Computed values

gaseous Ni(EtCp)2, name: bis(ethylcyclopentadienyl)nickel; ωB97M-V//ωB97X-D3(BJ); vertical ionization energy 6.60 eV; adiabatic ionization energy (AIE) 6.24 eV
gaseous ZnCl(OMe), name: chloro(methoxo)zinc; PBE0-D3(BJ)//ωB97X-D3(BJ) (remark: not checked against measurements); vertical ionization energy 9.93 eV; adiabatic ionization energy (AIE) 9.59 eV; electron affinity E(optimized neutral) − E(optimized anion) 0.82 eV; anion VDE 2.13 eV
gaseous BeF2, name: beryllium difluoride; B2GP-PLYP-D3(BJ)//ωB97X-D3(BJ) (remark: not checked against measurements); vertical ionization energy 15.31 eV; adiabatic ionization energy (AIE) 15.02 eV
gaseous SnMe2Et, name: ethyldimethyltin; PBE0-D3(BJ)//ωB97X-D3(BJ) (remark: not checked against measurements); vertical ionization energy 7.07 eV; adiabatic ionization energy (AIE) 6.22 eV; EA_v 0.85 eV; electron affinity E(optimized neutral) − E(optimized anion) 1.49 eV; anion VDE 1.88 eV